Simulation summary

Compound & Symmetry & Case & Method & Remark & Isotropic component of the aluminum-27 hyperfine interaction [MHz] & Axial part b of the aluminum-27 hyperfine interaction (A∥ = A_iso + 2b) [MHz] \\
\hline
wurtzite AlN & P63mc & Pt on Al's site, charge +2, spin 1/2, about Cs symmetry, nucleus: Al with 4 N at 1.87 to 1.96 Å, 3.25 Å from the atom with the most spin, mean of 2 alike & HSE06 & the isotropic part lacks core polarization & 4.94 & 0.75 \\
alpha-Al2O3 & R-3c & Hf on Al's site next to Zn on Al's site, charge -1, spin 1/2, about C1 symmetry, nucleus: Al with 6 O at 1.85 to 2.00 Å, 3.52 Å from the atom with the most spin & r²SCAN on HSE06 geometries & the isotropic part lacks core polarization & 23.1 & 1.36 \\